Cl-for-OH exchanged (5.4 nm⁻²) reconstructed amorphous Al₂O₃ with OH, recoil ejection of AlCl from the surface, kick along the outward normal to the group fragment of 1 Al and 1 Cl as a whole with ligands that it shared with its neighbours, which has 3 Al-O and 1 Cl-Al bonds to the surface and whose Al lies 3.80 Å below the highest atom, 1.11 nm² cell at 0 K, one trajectory after a recoil of 28.84 eV by r2SCAN molecular dynamics (remark: a learned potential made the glass) => kinetic energy of the fragment of 1 Al and 1 Cl along the normal (at 5.74 fs) 27.08 eV, kinetic energy of the fragment of 1 Al and 1 Cl along the normal (at 11.6 fs) 23.70 eV, kinetic energy of the fragment of 1 Al and 1 Cl along the normal (at 17.66 fs) 20.21 eV, kinetic energy of the fragment of 1 Al and 1 Cl along the normal (at 24 fs) 17.04 eV, kinetic energy of the fragment of 1 Al and 1 Cl along the normal (at 30.71 fs) 14.30 eV, kinetic energy of the fragment of 1 Al and 1 Cl along the normal (at 39.05 fs) 12.32 eV